Within DFT-LDA, Ge substituting for Si (9-fold site) in BaMg4Si3 (P4/mmm) (8.33% Ge) is found to have a DOS near EF (about ±0.4 eV) of 0.187 states/eV per atom. Within GGA-PBE, a neutral Si vacancy in hexagonal SiC (P6_3/mmc) (48-atom simulation cell) (remark: doubtful) is found to have a DOS near EF (about ±0.4 eV) of 0.214 states/eV per atom. Within GGA-PBEsol, orthorhombic ThSb2 (thorium antimonide) (Cmme) ((110) biaxial strain, ε∥ = +1.5%) is found to have a DOS near EF (about ±0.4 eV) of 0.449 states/eV per atom. trigonal TaNbCN (P3m1) was studied in GGA-PBE, where its DOS near EF (about ±0.4 eV) equals 0.504 states/eV per atom. Within optB88-vdW, trigonal Hf-Mo-W-Fe compound Hf2MoWFe8 (P3m1) (remark: doubtful) is found to have a DOS near EF (about ±0.4 eV) of 1.320 states/eV per atom, a spin polarization ratio near the Fermi energy of 1.32 % and a maximum local spin moment of 0.968 μ_B. Within GGA-PBEsol, cubic NiSi2 (nickel silicide) (Fm-3m) is found to have a DOS near EF (about ±0.4 eV) of 0.294 states/eV per atom. A Zn-on-Al substitution (4-fold site) in trigonal CaInAl2As (calcium indium aluminum arsenide) (P3m1) (sublattice concentration 1/12) was studied in DFT-LDA, where its DOS near EF (about ±0.4 eV) equals 0.366 states/eV per atom. Within GGA-PBE, rhombohedral Zr3CN (R3c) is found to have a DOS near EF (about ±0.4 eV) of 0.616 states/eV per atom. A N-on-C substitution (site 1 of 4) in monoclinic ZrTa7C8 (zirconium tantalum carbide) (P2/m) (x_N = 6.25%) was studied in r²SCAN, where its DOS near EF (about ±0.4 eV) equals 0.284 states/eV per atom. Within r²SCAN, a Zn-on-B substitution (next to 4 As) in trigonal InB2PAs2 (P3m1) (sublattice concentration 1/8) is found to have a DOS near EF (about ±0.4 eV) of 0.129 states/eV per atom. Ni substituting for Au in AuLi3 (Fm-3m) (1 in 8) was studied in r²SCAN, where its DOS near EF (about ±0.4 eV) equals 0.322 states/eV per atom. Within GGA-PBEsol, an Ag-on-Cd substitution in tetragonal Cd-Al compound Cd2Al5 (I4/mmm) (sublattice concentration 1/10) is found to have a DOS near EF (about ±0.4 eV) of 0.374 states/eV per atom. A neutral La vacancy in tetragonal LaIrSi3 (lanthanum iridium silicide) (I4mm) (25-atom simulation cell) was studied in vdW-DF-cx, where its DOS near EF (about ±0.4 eV) equals 0.325 states/eV per atom. Within GFN1-xTB (tight binding), a neutral O interstitial defect in hexagonal TiMoS2Se2 (P-6m2) (24-atom simulation cell) (remark: doubtful: the average over energy may be far from the value at the Fermi level itself, and can even change the other way) is found to have a DOS near EF (about ±0.4 eV) of 0.565 states/eV per atom. Within revPBE, rhombohedral ordered W0.5Mo0.5B2 (R3m) is found to have a DOS near EF (about ±0.4 eV) of 0.281 states/eV per atom. Neutral antisite Ti on the Nb sublattice in rhombohedral Ti2TaNbC4 (titanium tantalum niobium carbide) (R3m) (32-atom simulation cell) was studied in r²SCAN, where its DOS near EF (about ±0.4 eV) equals 0.271 states/eV per atom.